hexagonal BN, (Al_B–N_B) defect complex, at the measured lattice, charge -1, spin 1/2, about C1 symmetry, nucleus: B with 3 N at 1.48 to 1.50 Å, with the most spin
functional: DFT-HSE06
remark: this charge is never the stable one; a lower, rearranged state exists
CQ(¹¹B): 1.51 MHz
EFG asymmetry parameter η: 0.21
spin density integrated over the atom's Voronoi cell: 0.320 electrons
atomic s spin population ρs (PAW sphere): 0.014 electrons
PAW-sphere p spin population of the atom: 0.133 electrons